First-principles data

Crystal	Space group	System	Functional	Result
La1 Ni4 Zn1	P6̄m2	-	DFT (PBEsol)	average volume per atom 14.3 Å³ per atom
BiRuO3	R3c	-3.6% biaxial strain in the (0001) plane, other dimensions held	PET-OMAD-S (machine-learned potential)	total energy per atom referenced to zero strain 53.32 meV/atom; ⟨σ_∥⟩ (tension positive) -21.98 GPa
Hg4 Mg2 Se3 Te3	P3m1	-	RPBE+D3	formation energy -0.32 eV atom⁻¹
α-CsPbI₃	Pm3̄m	-	PBE+D3	theoretical lowest direct bandgap 1.272 eV
Co3GeSi2	Cmmm	-2% biaxial strain in the (010) plane	DFT (PBEsol)	average volume per atom 10.9 Å³ per atom
Ba2 Cu3 O8 Y1	P4/mmm	under biaxial strain of +1.5% in the (100) plane	r2SCAN meta-GGA	average volume per atom 12.5 Å³ per atom
InGa5N6	Cm	+2% biaxial strain in the (001) plane	HSE06@PBE	theoretical bandgap energy 2.03 eV
Ge4 S1 Se3	Pm3̄m	-	MACE-MPA-0 (machine-learned potential)	formation energy -0.21 eV atom⁻¹